{"formula": "a-InGaO (In:Ga = 1:1)", "case": "In atom (bonded to 5 O at 2.01 to 2.45 Å), defect-free quenched configuration #7", "xc": "HSE06 on r2SCAN geometries", "remark": "such values missed their lab check, which had only other elements; a learned potential made the glass", "quadrupole coupling constant C_Q of ¹¹⁵In [MHz]": -296}
{"formula": "a-GaZnO (Ga:Zn = 5:1)", "case": "Ga atom (bonded to 5 O; 3.31 Å from the defect) at an O vacancy with one H 3.9 Å away (charge -1; as H on metal; the missing O was bonded to 2 Ga and 2 Zn; the metals nearest to the vacant site are Ga at 1.4 Å, Ga at 1.7 Å, Ga at 2.1 Å, Ga at 3.0 Å and Ga at 3.6 Å)", "xc": "DFT (r2SCAN)", "remark": "such values missed their lab check; a learned potential made the glass; metals trap two of the electrons", "⁷¹Ga QCC (C_Q) [MHz]": -30.8, "electric-field-gradient (EFG) asymmetry η": 0.82}
{"formula": "rhombohedral perovskite lanthanum aluminium oxide", "case": "(Hf_Al + Sr_La) complex, most favourable atomic arrangement for each defect charge", "xc": "DFT (r2SCAN)", "remark": "rough, as the host's stress is far from linear; not checked against measurements", "P_min (q = 0), lowest principal value of the elastic dipole tensor P_ij (P > 0 for expansion) [eV]": 18.2, "intermediate principal elastic dipole component, charge 0 (sign convention: positive = expansive) [eV]": 19.1, "elastic dipole tensor, max. principal value (q = 0, > 0 for expansion) [eV]": 19.8}
{"formula": "gaseous CHClI2", "case": "name: chlorodiiodomethane", "xc": "binary-encounter-Bethe (BEB) theory on G0W0 levels//ωB97X-D3(BJ)", "remark": "not checked against measurements", "total electron-impact ionization cross section Q_ion(10 eV) [Å²]": 0.0899, "total electron-impact ionization cross section Q_ion(12 eV) [Å²]": 1.56, "total electron-impact ionization cross section Q_ion(15 eV) [Å²]": 4.37, "total electron-impact ionization cross section Q_ion(20 eV) [Å²]": 8.47, "total electron-impact ionization cross section Q_ion(30 eV) [Å²]": 13.4, "total electron-impact ionization cross section Q_ion(50 eV) [Å²]": 16.5}
{"formula": "monoclinic hafnium(IV) oxide", "case": "(H_i + O_i) complex, total spin moment of 1 μB in the -2 charge state and 0 μB in the -3 charge state, with a metastable structure in the -2 charge state", "xc": "HISS", "remark": "one charge is never the lowest (negative U); the pair isn't bound at some charges; this method missed its lab check", "transition level ε(3-/2-) measured from the VBM [eV]": 3.41, "transition level ε(3-/2-) measured down from the CBM [eV]": 3.17}
{"formula": "the gas-phase dissociation AlF3(thf) → AlF3 + THF", "case": "thf: tetrahydrofuran", "xc": "CCSD(T)//ωB97X-D3(BJ)", "remark": "not checked against measurements", "BDE at 0 K [eV]": 1.68}
{"formula": "Br at the Cu(111)/Ru(0001) coincidence interface", "case": "one solute per 0.72 nm² of interface, lattice-matched at 13:12 surface cells with a 16.1° twist, mismatch strain of -2.7% and -2.7% taken up by Ru", "xc": "DFT (r2SCAN)", "remark": "not checked against measurements; an idealized interface, with no sites tried inside the Ru; the conductor would break within itself first", "free-surface segregation energy of a substitutional solute in copper, segregated to the Cu fracture surface (negative if bound) [eV]": -4.22}
{"formula": "interface-adjacent O vacancy in the SiO2/4H-SiC(1-100) heterostructure", "case": "2.0 Å from interface 1 in a-SiO2, coordinated by 2 Si", "xc": "TASK", "remark": "one site in one model; one charge is only metastable; the same calculation in HSE06 missed its lab check", "+2/+1 CTL referenced to the 4H-SiC VBM [eV]": -0.16}
{"formula": "monoclinic ZrO2", "sg": "P21/c", "case": "N on O's site, on the O site with 3 Zr neighbours at a mean 2.09 Å, net spin 0 μB at charge +5 and 1 μB at charge +4", "xc": "hybrid DFT (HSE06)", "remark": "it has rearranged away from the named sites", "transition level ε(4+/5+) measured from the VBM [eV]": 0.88, "transition level ε(4+/5+) measured down from the CBM [eV]": 4.41}
{"formula": "a-InGaO (In:Ga = 1:2)", "case": "In atom (bonded to 5 O; 3.69 Å from the defect) at interstitial H (charge +1; as a hydroxyl; nearest metals Ga at 2.4 Å, Ga at 2.5 Å, In at 3.0 Å, Ga at 3.2 Å and Ga at 3.3 Å)", "xc": "HSE06 on r2SCAN geometries", "remark": "such values missed their lab check, which had only other elements; a learned potential made the glass; includes a lasting rearrangement of the glass", "quadrupole coupling constant C_Q of ¹¹⁵In [MHz]": -218}
{"formula": "theta-aluminum(III) oxide", "case": "(Si_Al + Va_O) complex, charge 0, spin 1/2, on the Al site with 4 O at a mean 1.77 Å and the O site with 3 Al at a mean 1.79 Å, about C1 symmetry, nucleus: O with 1 Si at 1.70 Å and 2 Al at 1.88 to 1.94 Å, 4.27 Å from the atom with the most spin", "xc": "PBEsol on HSE06 geometries", "¹⁷O isotropic hyperfine coupling constant [MHz]": -42.8, "¹⁷O dipolar hyperfine coupling T (A∥ = a_iso + 2T) [MHz]": -4.70, "Voronoi spin population of the atom [electrons]": 0.032}
{"formula": "Y2O3 in the amorphous state", "case": "reaction Y-O + NH3 → Y-NH2 + H-O of one molecule with one Y-O bond, at a 2.33 Å bond chosen for low product energy, attacked Y: 7 O, leaving O: 4 Y at 103°, 132° and 139° to the bond", "xc": "transition-state theory on r2SCAN+rVV10", "remark": "not checked against measurements; a learned potential made the glass; other bonds change too; may be several orders of magnitude too high; the search is unsure in glasses with a metal; includes a lasting rearrangement of the glass; no tunnelling or back reaction", "log10 per-bond rate (s⁻¹, equilibrated with 1 bar of gas, 25 °C)": -2.4}
{"formula": "α-AlF3(01-12) at its sixfold-coordinated site", "case": "reaction Al* + F* + HCl(g) → AlCl* + HF(g) at a top Al atom (originally bonded to 6 F), 1.92 nm² surface cell", "xc": "r2SCAN+rVV10", "remark": "not checked against measurements", "reaction energy of ligand uptake [eV]": 0.35}
{"formula": "MgZn3Se4", "sg": "P-43m, no. 215", "case": "Ti_i defect, chemically ordered alloy", "xc": "DFT (r2SCAN)", "Ti–Se nearest-neighbour bond length for charge +4 [Å]": 2.40, "Ti–Se nearest-neighbour bond length for charge +3 [Å]": 2.48, "Ti–Se nearest-neighbour bond length for charge +2 [Å]": 2.72, "Ti–Zn nearest-neighbour bond length for charge +1 [Å]": 2.67}
{"formula": "diamond cubic Si", "sg": "Fd-3m", "case": "S on Si's site next to Sb on Si's site, charge 0, spin 1/2, about C3v symmetry, nucleus: Sb with 3 Si at 2.54 Å, part of the defect, 3.87 Å from the atom with the most spin", "xc": "PBEsol on HSE06 geometries", "remark": "the cell is far too small for this state", "¹²¹Sb NQCC [MHz]": 183, "Voronoi spin population of the atom [electrons]": 0.009}
{"formula": "gallium sesquioxide (Ga2O3)", "sg": "R-3c, no. 167", "case": "corundum-type, under pure shear stress along [-1100] on (0001)", "xc": "DFT (r2SCAN)", "stored elastic energy under 1.4% shear deformation [meV atom⁻¹]": 0.5, "stored elastic energy under 3.5% shear deformation [meV atom⁻¹]": 3.2, "stored elastic energy under 7% shear deformation [meV atom⁻¹]": 12.7, "stored elastic energy under 10.5% shear deformation [meV atom⁻¹]": 27.9, "stored elastic energy under 14% shear deformation [meV atom⁻¹]": 48.6}
{"formula": "the reaction Rh(CH2CHCHCH2)(Cp)* → Rh(CH2CHCHCH)(Cp)* + H* on Rh(111) precovered with 1.9 (Cp) per nm²", "case": "1.57 nm² cell", "xc": "harmonic transition-state theory on RPBE//rev-vdW-DF2", "remark": "may be too fast, as any rise to the separated fragments isn't counted", "log₁₀ of the reaction probability per gas-surface collision at 300 °C, without blocking by the layer": -24.0}
{"formula": "Ru(cyclo[CCHCHCHCHCH])(chd) adsorbed on Al/Ru-terminated RuAl(110)", "case": "chd: 1,3-cyclohexadiene", "xc": "optB88-vdW//rev-vdW-DF2", "remark": "the same calculation in rev-vdW-DF2 missed its lab check; an adsorbate's ring lies on the surface, and has nearly left its metal", "formation energy E_f with respect to solid ruthenium and gaseous CH4 and H2 [eV]": 10.90}
{"formula": "Cu", "sg": "Fm-3m", "case": "Ni-N pair (Ni on Cu's site and interstitial N), 108-site supercell, 3.14 Å apart, sharing 3 host neighbours, N beside 6 Cu", "xc": "PBEsol on rescaled r2SCAN geometries", "remark": "not checked against measurements", "binding energy (positive for attraction) [eV]": -0.064}
{"formula": "SiH2Cl2* dissociation into SiH2Cl* and Cl* on Si-terminated Mo3Si(110) with 17.7 preadsorbed Mo atoms per nm²", "case": "surface cell area 1.35 nm²", "xc": "harmonic transition-state theory on RPBE//rev-vdW-DF2", "remark": "an adsorbed state may be short-lived; it may split as it lands; may be too fast, as any rise to the separated fragments isn't counted; a reactant or product has no intact minimum; further bonds break past the saddle", "log₁₀ of the forward rate constant k_f (s⁻¹) at 200 °C": 12.4, "log₁₀ of the forward rate constant k_f (s⁻¹) at 300 °C": 12.5, "log₁₀ of the forward rate constant k_f (s⁻¹) at 400 °C": 12.5}
{"formula": "Cd-doped 4H-SiC (P6₃mc, 3.0×10²¹ cm⁻³, 6.25% of C sites substituted)", "case": "neutral impurity under periodic boundary conditions, hexagonal-layer site surrounded by 4 Si, site-symmetry group 3m, cell held at the undoped r2SCAN lattice, without spin-orbit coupling", "xc": "DFT (r2SCAN)", "remark": "not checked against measurements; the structure may be peculiar to so small a cell; another form is close in energy, and other methods may prefer it", "valence band edge shift due to doping (lowest split component) [eV]": -0.265, "VBM spectral weight (lowest split component) [%]": 71, "ΔE on doping of the 2nd-lowest split VBM level [eV]": 4.079, "weight of the second-lowest split VBM level in the spectral function [%]": 8}
{"formula": "metallic silver (Ag)", "sg": "Fm-3m, no. 225", "case": "kink in the step along [011] on the (100) surface, calculated on vicinal (29 -5 3) with 10.4 Å wide terraces and a kink–kink distance of 11.5 Å, no reconstruction", "xc": "DFT (PBEsol)", "remark": "the same calculation in r2SCAN+rVV10 missed its lab check; not converged with the slab's thickness or the k-mesh", "average distance between independent, thermally generated kinks as estimated at 25 °C [nm]": 10, "average distance between independent, thermally generated kinks as estimated at 200 °C [nm]": 2.4}
{"formula": "rutile titanium(IV) oxide", "case": "(Al_Ti + F_O) complex, charge -1, spin 1/2, about C1 symmetry, nucleus: Ti with 6 O at 1.92 to 2.00 Å, 3.57 Å from the atom with the most spin, mean of 2 alike", "xc": "DD-PBE0 on HSE06 geometries", "Voronoi spin population of the atom [electrons]": 0.022}
{"formula": "gas-phase protolysis ScCp2Cl + HCOOH → Sc(HCOO)Cp2 + HCl", "xc": "ωB97X-D3(BJ)", "r(Sc–Cl) of the reacting bond in the first reactant [Å]": 2.37, "Sc–Cl Mayer bond order in the first reactant (reacting bond)": 1.00, "Hirshfeld charge of Sc in the first reactant [e]": 0.44, "H–O bond length (reacting bond, second reactant) [Å]": 0.97, "Mayer bond order of the reacting H-O bond in the second reactant": 0.95}